Computed values

MS-PBEl predicts that cubic TiPdZnAl(1 1 0) (F-43m) (4.4 Å thick film) has a theoretical E_gap of 0.00 eV.
HSE06 hybrid DFT gives AuCu3-type UIr3(1 1 1) (6.9 Å thick film) a theoretical E_gap of 0.00 eV. In the lab, bulk UIr3 (AuCu3 type, Pm-3m) shows a band gap of 0 eV (a metal, no gap).
HSE06 hybrid DFT predicts that orthorhombic ScZr2Bi(0 1 0) (Cmcm) (10.4 Å thick film) has a theoretical E_gap of 0.00 eV.
HSE06 hybrid DFT predicts that monoclinic ordered CaBiO2I0.5Br0.5 (Pm) has a theoretical E_gap of 4.05 eV.
rev-vdW-DF2 predicts that a free-standing 2D crystal of rhombohedral Ta2BSe2 (R-3m) (2 layers thick) has a theoretical E_gap of 0.00 eV.
HSE06+D3 predicts that a free-standing 2D crystal of rhombohedral Y2CBr2 (R-3m) (3 layers thick) has a theoretical E_gap of 1.63 eV.
HSE03 gives the (111) surface of Ti3In (Pm-3m) (4.7 Å film) a theoretical E_gap of 0.00 eV.
DFT-LDA gives the (10-10) surface of Y3CBi (P63/mmc) (5.8 Å film) a theoretical E_gap of 0.00 eV.
r2SCAN meta-GGA predicts that LaPtSiGe (Amm2) has a theoretical E_gap of 0.00 eV.
HSE06 hybrid DFT gives the (010) surface of HfIrAl2 (Cmcm) (19.1 Å film) a theoretical E_gap of 0.00 eV.
HSE06 hybrid DFT predicts that CdSiSb2 (I-42d) has a theoretical E_gap of 0.88 eV.
r2SCANh gives wurtz-stannite Cu2HgSiS4 a theoretical E_gap of 1.47 eV.
DFT (PBEsol) predicts that Cs2MgBr3Cl (Immm) has a theoretical E_gap of 4.04 eV.
r2SCAN+SOC gives tetragonal ordered Zr0.5Ti1.5NbSb (I4mm) a theoretical E_gap of 0.00 eV.
r2SCAN meta-GGA predicts that a slab model of the (001) surface of HfSnO4 (thickness ≈ 10 Å, indices referred to the ordered cell) has a theoretical E_gap of 2.92 eV.
vdW-DF-C09 predicts that a slab model of the (11-20) surface of KZrTe2 (thickness: approx. 8 Å, indexing: ordered cell, substitution: Na for outermost K) has a theoretical E_gap of 0.00 eV.